First-principles data

Crystal & Case & Theory & Weight of N-centered 2p orbitals in the fragmented anion's excess-electron orbital [%] & Weight of O-centered 2p orbitals in the fragmented anion's excess-electron orbital [%] & Square root of the mean-square radius of the fragmented anion's excess-electron orbital [angstrom] \\
\hline
gaseous ClNO & name: nitrosyl chloride & ωB97M-V//ωB97X-D3(BJ) & 63 & 36 & 1.1 \\